Simulation summary

Task: estimate the r2SCAN result for CuMgZn2Se4 [I-42m, tetragonal].
Answer: formation energy -0.77 eV/atom

Task: estimate the r2SCAN result for Sc6Si2AsSe3 [C2/m, monoclinic].
Answer: formation energy -1.49 eV/atom

Q: What does r2SCAN+rVV10 give for NiCrSe2 [P21/c]?
A: The formation energy is -0.46 eV/atom.

Task: estimate the r2SCAN result for Ag2Mn3S6 [C2/m, monoclinic].
Answer: formation energy -0.66 eV/atom

Q: What does r2SCAN+rVV10 give for C10H12N4O5S2Zn [C2/c, monoclinic]?
A: The formation energy is -0.43 eV/atom.

Q: What does r2SCAN+U give for Ba2YCu3O6F [Pmmm, orthorhombic]?
A: The formation energy is -2.26 eV/atom.

Q: What does r2SCAN+U give for InGaUCl6 [P-31c, trigonal]?
A: The formation energy is -1.54 eV/atom.

Task: estimate the r2SCAN result for TiNbV [P4/nmm, tetragonal].
Answer: formation energy 0.04 eV/atom

Task: estimate the r2SCAN result for TiAu3 [Pmmn, orthorhombic].
Answer: formation energy -0.36 eV/atom

Task: estimate the r2SCAN result for Mg2Pd5Ag [Pbam, orthorhombic].
Answer: formation energy -0.44 eV/atom

Task: estimate the r2SCAN result for Y2PSe [Pmmn, orthorhombic].
Answer: formation energy -2.04 eV/atom

Task: estimate the r2SCAN+rVV10 result for RaSr3I8 [R-3m, rhombohedral].
Answer: formation energy -1.92 eV/atom

Q: What does r2SCAN give for Pd3AgTe [P21/m, monoclinic]?
A: The formation energy is -0.20 eV/atom.

Task: estimate the r2SCAN result for MgRhF6 [P312, trigonal].
Answer: formation energy -2.50 eV/atom

Task: estimate the r2SCAN+rVV10 result for Sr2Pd3Bi3 [Immm].
Answer: formation energy -0.66 eV/atom

Q: What does r2SCAN give for NpAl4 [Imma, orthorhombic]?
A: The formation energy is -0.32 eV/atom.